{"compound": "In-Ga-O in the amorphous phase (In:Ga at. ratio 1:2)", "system": "O atom (bonded to 1 In and 2 Ga; 1.99 Å from the defect) at interstitial H (charge -1; as a hydroxyl; nearest metals Ga at 2.5 Å, Ga at 2.6 Å, In at 2.7 Å, In at 3.2 Å and Ga at 3.2 Å)", "method": "HSE06 on r2SCAN geometries", "remark": "such values missed their lab check; a learned potential made the glass; metals trap two of the electrons, and in HSE06 such forms are almost never as stable as charge +1", "quadrupole coupling C_Q of ¹⁷O [MHz]": -5.12}
{"compound": "amorphous In-Ga-Zn oxide (In:Ga:Zn = 2:1:3)", "system": "O atom (bonded to 1 Ga and 2 Zn; 3.69 Å from the defect) at an O vacancy (charge 0; the missing O was bonded to 1 In, 1 Ga and 1 Zn; nearest metals Ga at 1.7 Å, Zn at 1.7 Å, In at 2.2 Å, In at 3.0 Å and Zn at 3.3 Å)", "method": "HSE06 on r2SCAN geometries", "remark": "such values missed their lab check; a learned potential made the glass", "quadrupole coupling C_Q of ¹⁷O [MHz]": 4.96}
{"compound": "amorphous In-Ga-Zn oxide (In:Ga:Zn = 5:1:6)", "system": "O atom (bonded to 1 In, 1 Ga and 2 Zn; 3.03 Å from the defect) at an O vacancy holding two H (charge 0; as two H on metals; the missing O was bonded to 4 Zn; nearest metals Zn at 1.9 Å, Zn at 1.9 Å, Zn at 1.9 Å, Zn at 2.2 Å and Ga at 3.5 Å)", "method": "LAK on r2SCAN geometries", "remark": "such values missed their lab check; a learned potential made the glass", "quadrupole coupling C_Q of ¹⁷O [MHz]": 1.98}
{"compound": "amorphous In-Ga oxide (In:Ga = 2:1)", "system": "O atom (bonded to 3 In; 3.20 Å from the defect) at interstitial H (charge -1; as H on metal; nearest metals In at 1.8 Å, In at 2.0 Å, In at 3.0 Å, In at 3.4 Å and Ga at 3.5 Å)", "method": "r²SCAN", "remark": "such values missed their lab check; a learned potential made the glass; usually not the lowest form at this charge; includes a lasting rearrangement of the glass", "quadrupole coupling C_Q of ¹⁷O [MHz]": 5.14, "field-gradient asymmetry η": 0.51}
{"compound": "amorphous In-Ga-Zn oxide (In:Ga:Zn = 1:2:1)", "system": "O atom (bonded to 1 In, 2 Ga and 1 Zn; 3.01 Å from the defect) at an O vacancy (charge +2; the missing O was bonded to 1 In, 1 Ga and 1 Zn; nearest metals Ga at 1.9 Å, Zn at 2.1 Å, In at 3.0 Å, In at 3.1 Å and In at 3.4 Å)", "method": "r²SCAN", "remark": "such values missed their lab check; a learned potential made the glass; the structure isn't a minimum in HSE06; includes a lasting rearrangement of the glass; the sign means little, as η is near 1", "quadrupole coupling C_Q of ¹⁷O [MHz]": -2.77, "field-gradient asymmetry η": 0.93}
{"compound": "Ga-Zn-O in the amorphous phase (Ga:Zn at. ratio 1:2)", "system": "O atom (bonded to 1 Ga and 3 Zn; to 1 Ga and 2 Zn without the defect; 3.96 Å from the defect) at interstitial H (charge -1; as a hydroxyl; nearest metals Zn at 2.2 Å, Zn at 2.4 Å, Zn at 2.5 Å, Zn at 2.6 Å and Zn at 2.7 Å)", "method": "r²SCAN", "remark": "such values missed their lab check; a learned potential made the glass; metals trap two of the electrons, and in HSE06 such forms are almost never as stable as charge +1; includes a lasting rearrangement of the glass", "quadrupole coupling C_Q of ¹⁷O [MHz]": -3.22, "field-gradient asymmetry η": 0.46}
{"compound": "amorphous In-Ga-Zn oxide (In:Ga:Zn = 2:1:2)", "system": "O atom (bonded to 1 In, 1 Ga and 1 Zn at 1.86 to 2.07 Å), defect-free, quenched sample 6", "method": "LAK on r2SCAN geometries", "remark": "such values missed their lab check; a learned potential made the glass", "quadrupole coupling C_Q of ¹⁷O [MHz]": 5.34}
{"compound": "In-Zn-O in the amorphous phase (In:Zn at. ratio 2:1)", "system": "O atom (bonded to 3 In and 1 Zn; 3.88 Å from the defect) at interstitial H (charge +1; as a hydroxyl; nearest metals Zn at 2.3 Å, In at 2.6 Å, In at 2.7 Å, In at 2.7 Å and In at 2.8 Å)", "method": "LAK on r2SCAN geometries", "remark": "such values missed their lab check; a learned potential made the glass; the structure isn't a minimum in HSE06", "quadrupole coupling C_Q of ¹⁷O [MHz]": -2.23}